Computed values

DFT-HSE06 run on pyrochlore V2Y2O7, at p = 3 GPa finished: net magnetic moment μ = 0.18 μB/atom
DFT-r2SCAN run on FeRh2S4 (P-1), on the lattice of FeRh2Se4 finished: net magnetic moment μ = 0.00 μB/atom